PBEsol on HSE06 geometries predicts that the complex formed by Al incorporated on the Hf sublattice and the H interstitial in ferroelectric orthorhombic hafnium oxide (charge -1, spin 1/2, about C1 symmetry, nucleus: Hf with 7 O at 2.05 to 2.23 Å, 3.44 Å from the atom with the most spin) (remark: hardly checked against measurements for such a metal; this charge is never the stable one; the electron may be partly the host's own; the orbital term is left out, and may be large; the isotropic part lacks core polarization) has a ¹⁷⁷Hf isotropic hyperfine parameter a_iso of 31.1 MHz and a ¹⁷⁷Hf anisotropic hyperfine parameter b (A∥ = a + 2b) of -1.11 MHz.